DFT results

- CuGaLaNi [R3m]: HSE06 hybrid DFT elastic Debye temperature 267.2 K
- ordered Cs0.25K0.25Na0.5C [Pmm2]: DFT-LDA mean electronic relative permittivity 2.940, long-wavelength refractive index (mean over directions) 1.715
- FeTaO4 (iron(III) tantalate) [I-4m2], (001) biaxial strain, ε_∥ = -3.6%, ε_⊥ = 0: HSE06 hybrid DFT mean distance to the nearest neighbour 1.913 Å, shortest distance from Ta to its first shell of neighbours 1.902 Å, longest distance from Ta to its first shell of neighbours 1.987 Å
- F6HfKNa [P312]: r2SCAN meta-GGA electron effective mass 0.63 m_e
- zinc blende aluminum phosphide, (111) biaxial strain, ε = -1.5%: WC energy relative to the unstrained cell 5.511 meV/atom, mean in-plane stress, positive in tension -2.900 GPa
- NbOI2 (niobium oxide diiodide) [C2]: rVV10 volume 27.6 Å³/atom
- IrSF [P3m1]: rVV10 formation energy -0.93 eV/atom
- Si2Te [Cmcm], 2 GPa: vdW-DF-C09 lowest optical phonon at the zone centre (negative if imaginary) 13.89 cm⁻¹